Calculated properties

With harmonic transition-state theory on r2SCAN+rVV10//rev-vdW-DF2, we obtain for the reaction SiH3CH3* → CH3* + SiH3* on Si-terminated CoSi2(111) precovered with 5.4 Co per nm² (1.12 nm² cell) (remark: the same calculation in rev-vdW-DF2 missed its lab check on clean surfaces' barriers; may include the slab's own magnetism; the program warned about an electronic state; only an estimate, as no saddle converged) a log10 of the reverse reaction rate per site in s⁻¹ at unit coverages and 300 °C of 1.8.
Calculations on an O vacancy near the interface of amorphous SiO2 on β-Ga2O3(-201) (5.1 Å into the amorphous SiO2 from interface 1, total charge 0, reaction: Si-Si + a free H atom → Si• + H-Si, or a bridge of H) with r2SCAN+rVV10 + transition-state theory with a kT/h prefactor (remark: one path at one site in one model; not checked against measurements) yield a log10(k_rev/s⁻¹) with zero-point energy correction at 125 °C of -0.8 and a log10(k_rev/s⁻¹) with zero-point energy correction at 400 °C of 5.1.
Calculations on gaseous InMe(Me-amd) (name: (N,N'-dimethylacetamidinato)(methyl)indium) with binary-encounter-Bethe (BEB) theory on G0W0 levels//ωB97X-D3(BJ) (remark: not checked against measurements) yield a σ_ion (total, electron impact, 8 eV) of 0.301 Å², a σ_ion (total, electron impact, 10 eV) of 1.17 Å², a σ_ion (total, electron impact, 12 eV) of 2.32 Å², a σ_ion (total, electron impact, 15 eV) of 4.74 Å², a σ_ion (total, electron impact, 20 eV) of 9.82 Å² and a σ_ion (total, electron impact, 30 eV) of 17.1 Å².
With DFT-HSE06, we obtain for the Y-B pair (YHf–BSi) in hafnon (hafnium silicate) (charge -1, spin 1/2, about Cs symmetry, nucleus: O with 1 Si at 1.63 Å and 2 Hf at 2.12 to 2.24 Å, 4.56 Å from the atom with the most spin, mean of 2 alike) a ¹⁷O Fermi contact term of -2.42 MHz, an axial component of the ¹⁷O hyperfine tensor, (A∥ − A_iso)/2 of -2.47 MHz, a site spin magnetisation (Voronoi-cell integration) of 0.013 electrons and a p-projected spin magnetization within the atom's PAW sphere of 0.011 electrons.
Calculations on the reaction La(acnac)* + Cl* + Hacnac(g) → La(acnac)2* + HCl(g) (acnac = 4-iminopent-2-en-2-olate) at a top La atom (originally bonded to 8 Cl) on LaCl3(10-10) (1.96 nm² cell) with HSE06-D3(BJ)//r2SCAN+rVV10 (remark: not checked against measurements) yield a reaction energy for uptake of the ligand of 0.04 eV.
Calculations on Rh on Ga's site in beta-Ga2O3 (space group C2/m) (on the Ga site with 6 O neighbours at a mean 2.00 Å, net spin 1 μB at charge +1 and 0 μB at charge 0) with DD-r2SCAN + one-dimensional multiphonon theory with HSE06 coupling (remark: the host also self-traps holes; such values missed their lab check badly, and real capture can be far faster) yield a direct MPE hole capture cross section at 300 K (initial charge 0) of 5.8e-20 cm².
With one-shot HSE06 on r2SCAN+rVV10 orbitals and geometries, we obtain for a free-standing (11-20) film of 12 cation layers cut from hexagonal (P-3m1) La2O3 (clean slab, indexed to a 3.9 × 3.9 × 6.1 Å bulk cell) (remark: this method missed its lab check; the k-mesh can miss a band edge) an average bulk-referenced IP of the two surfaces of 5.07 eV.
With G0W0@ωB97X-D3(BJ)//ωB97X-D3(BJ), we obtain for gaseous Ni(CO)2(py) (name: dicarbonyl(pyridine)nickel) (remark: not checked against measurements) an ionization energy of occupied level 1, counted from the highest, degenerate levels grouped of 6.9 eV, an ionization energy of occupied level 2, counted from the highest, degenerate levels grouped of 7.1 eV, an ionization energy of occupied level 3, counted from the highest, degenerate levels grouped of 7.2 eV, an ionization energy of occupied level 4, counted from the highest, degenerate levels grouped of 7.5 eV, an ionization energy of occupied level 5, counted from the highest, degenerate levels grouped of 10.4 eV and an ionization energy of occupied level 6, counted from the highest, degenerate levels grouped of 11.3 eV.